Calculated properties

Within optB88-vdW, Ge3SeS5 [C2] is found to have an electron effective mass of 0.41 electron masses.
C_N (site 2 of 3) in AlB6N7 [R3] (1 out of 28) was studied in r2SCAN (remark: doubtful: it includes the strain energy of another functional's geometry), where its substitution energy equals 4.32 eV.